{"compound": "low-density a-InGaZnO₄ (ρ = 4.75 g/cm³)", "system": "O atom (neighbours Ga at 1.86 Å (which has 4 O), In at 2.10 Å (3 O), In at 2.19 Å (6 O); 2.96 Å from the defect) at an O vacancy holding one H (charge 0; as H on metal; the missing O was bonded to 2 In and 1 Zn; nearest metals Zn at 1.7 Å, In at 2.3 Å, In at 2.4 Å, Ga at 3.2 Å and Ga at 3.7 Å)", "method": "HSE06 on r2SCAN geometries", "remark": "not checked against measurements; a learned potential made the glass; this form is never the stable one in HSE06", "¹⁷O Fermi contact term [MHz]": -80.5, "¹⁷O hyperfine principal value (smallest in magnitude) [MHz]": -70.6, "¹⁷O hyperfine tensor eigenvalue of second-largest magnitude [MHz]": -71.0, "largest-magnitude principal component of the oxygen-17 hyperfine interaction [MHz]": -99.9}